NbHf2TiO8 in Cmmm, neutral oxygen vacancy (next to 2 Hf and 1 Nb), 24-atom simulation cell by r2SCAN (remark: doubtful: the cell's symmetry or starting geometry may have kept it from a lower structure) -> highest spin magnetic moment among all atomic sites 0.491 Bohr magnetons
CrSi4P4 in P1 by HSE06 -> highest spin magnetic moment among all atomic sites 2.371 Bohr magnetons
MnLiKCl6 in P312 by EV93 -> highest spin magnetic moment among all atomic sites 2.955 Bohr magnetons
FeRb2Se2O6 in R-3m by r2SCAN+rVV10 -> highest spin magnetic moment among all atomic sites 3.598 Bohr magnetons